DFT results

Formula & Symmetry & System & Theory & Remark & Result \\
\hline
CaPtSb & Pnma & axes b < a < c & r²SCAN & - & unit-cell parameter a 7.378 Å; b-axis length 4.597 Å; cell length c 7.901 Å \\
diamond cubic silicon & Fd-3m, cubic & Au on a lattice site (Au_Si), spin-polarized, total moment 1 μB at charge state 0 and 0 μB at charge state -1 & r²SCAN & the spin is unsure; the carrier changes its orbital on the way; other motions may carry the capture; such barriers missed their lab check, and real ones can be far lower & nonradiative hole capture barrier in the Marcus approximation, charge state -1 before capture 0.41 eV \\
bulk InAs (F-43m) in which 3.7% of the arsenic sites are occupied by silicon (impurity density 6.6×10²⁰ cm⁻³) & - & periodic dopant array, charge state q = 0, cell fixed to the undoped r2SCAN+rVV10 lattice, no SOC & LAK on r²SCAN geometries & the same calculation in HSE06 missed its lab check & theoretical Δ(EC − EV) on doping for the host-like band edges -0.022 eV \\
gas-phase reaction Pb(NMe2)2 → Pb(NMe2) + NMe2 & - & - & r²SCAN-D4//PBE0-D3(BJ) & not checked against measurements & bond dissociation enthalpy (BDE) at 298 K 174.4 kJ/mol \\
SiCl2F2* → SiCl2F* + F* step on the Ni-terminated δ-Ni2Si(100) slab (axes b < a < c) & - & - & RPBE//rev-vdW-DF2 & the path may rise further; only an estimate, as no saddle converged; further bonds break past the saddle & transition-state energy relative to the gas-phase reactant 0.30 eV \\
Al3Pt2 & P-3m1, trigonal & jump of one matrix aluminum atom into an adjacent vacant aluminum site, Al(1a) → Al(2d) jump, d = 3.04 Å, fractional displacement (0.33, 0.67, -0.35) & r²SCAN + a wind-force scattering model & this method missed its lab check; its sign is often wrong in transition metals & electron-wind coefficient K = Z*_wind ρ for current along the jump (negative for a push along the electron flow) -46 μΩ·cm; wind effective valence multiplied by resistivity, K, for current flow parallel to c (negative sign for a wind force along the electron flow) -10 μΩ·cm; electromigration wind-force coefficient K, Z*_wind·ρ, current ⊥ c (negative when the force is along the electron flow) -67 μΩ·cm \\
gaseous Al(NEt2) & - & name: (diethylamido)aluminium & r²SCAN-D4//ωB97X-D3(BJ) & not checked against measurements & adiabatic IE 7.34 eV \\
clean W(110) & - & C atom (in C6H5S; bonded to H and 2 C, and to W of the surface; C-C 1.44 Å, C-surface W 2.53 Å; one of 2 alike) of reacted PhSH (split into C6H5S (on W) and H (on W)), coverage 0.88 × 10¹⁴ cm⁻² & PBEsol ΔSCF on r²SCAN+rVV10 geometries & not checked against measurements; other products may be lower & core-level C 1s binding-energy shift (relative to C bonded to H and 2 C in gaseous PhSH, 1.39 and 1.40 Å from its heavy neighbours, after adding the adsorbate-free surface's work function) -0.58 eV \\
freestanding (110)-oriented tetragonal HfO2 (P42/nmc) thin film with a thickness of 6 cation layers & - & clean surfaces, biaxial strain ε = -1.5%, indices of the 3.6 × 3.6 × 5.2 Å bulk cell & HSE06 on r²SCAN+rVV10 geometries & not checked against measurements; it may have no barrier to the lower form; only metastable; the k-mesh can miss a band edge & electron affinity measured from the bulk EC to the mean of the two surface vacuum levels 2.98 eV \\
(101)-oriented α-cristobalite SiO2 with 4.9 single surface silanol groups per square nanometer & - & etch step (*O)3GeF + HF(g) → (*O)2GeF2 + *OH (HF breaking the Ge-O back bond; Ge in place of the reacting Si atom), lateral cell size: 1.63 nm² & r²SCAN+rVV10 & charges from the smooth valence density & net Bader charge on the O atom involved in the reaction at the transition state -1.44 e; net Bader charge on the Ge atom involved in the reaction at the transition state 2.62 e; net Bader charge on the F atom involved in the reaction at the transition state -0.75 e; net Bader charge on the H atom involved in the reaction at the transition state 0.69 e \\
surface reaction between MoOCl3* and AlH3* giving AlH3Cl* and MoOCl2* on molybdenum (110) & - & - & rev-vdW-DF2 & this method missed its lab check; only an estimate, as no saddle converged; further bonds break past the saddle & Ea relative to separately adsorbed reactants 0.85 eV \\
reaction Ru(PhEt)(chd)* + O* → Ru(PhEt)* + cyclo[CH(O)CH2CH2CHCHCH]* on Ru(10-15) & - & PhEt: ethylbenzene, chd: 1,3-cyclohexadiene & optB88-vdW//rev-vdW-DF2 & this method puts whole depositions too far uphill; a bond is so stretched that an adsorbate may be little more than its pieces & reaction energy with each species adsorbed separately 0.45 eV \\
aqueous cleavage of the Ge-Si bond of Ge(OSiH3)2(SiH3)-SiH3 (a cluster model of SiGe under its native oxide) by F⁻ & - & 3 additional explicit water molecules, 1 M etchant, associative pathway, not the lowest path found & ωB97M-V/SMD//B3LYP-D4 & this method missed its lab check; rough, as a constrained structure stands in for a saddle; ωB97M-V's barriers for Ge and SiGe are far above those from measured etch rates & Δ‡G at 25 °C (greatest increase from the reactants or any preceding local minimum) 133.7 kJ/mol \\
a 5-layer stack of WS2 in AbA CaC BcB CbC BaB stacking & - & sites lettered from the bottom, anions in capitals & LDA & not checked against measurements & in-plane lattice parameter a constrained to the monolayer value 3.131 Å; electrostatic potential jump from the vacuum below to the vacuum above 78.6 mV; out-of-plane 2D polarization (positive upward) 0.696 pC/m \\
a-In–Ga–Zn–O with cation ratio In:Ga:Zn = 5:1:6 & - & O atom (bonded to 1 In and 2 Zn; 3.20 Å from the defect) at an O vacancy holding one H (charge -1; as H on metal; the missing O was bonded to 2 In and 2 Zn; nearest metals Zn at 1.8 Å, In at 2.0 Å, Zn at 2.3 Å, In at 2.7 Å and In at 3.7 Å) & r²SCAN & not checked against measurements; a learned potential made the glass; it may ionize in a larger cell; metals trap two of the electrons, and in HSE06 such forms are almost never as stable as charge +1; without the cell's charged background, about 0.2 eV higher per unit of positive charge; with the core hole its sign may differ & O 1s XPS binding energy shift (initial-state approximation) referenced to the mean of all O sites in the defect-free film 0.30 eV; change in the atom's initial-state O 1s binding energy on introducing the defect 0.02 eV \\
ruthenium aluminide & Pm-3m, cubic & vacancy-assisted Ni migration, replacing ruthenium, with a ruthenium-site vacancy as its partner & r²SCAN & - & Bader charge of Ni in the lowest-energy configuration -1.12 e; Ni magnetic moment in the lowest-energy configuration 0.0 μ_B; defect-induced volume change upon relaxation, lowest-energy state -4.3 Å³; closest Ni-Al contact in the lowest-energy structure 2.57 Å; closest Ni-Ru contact in the lowest-energy structure 2.92 Å \\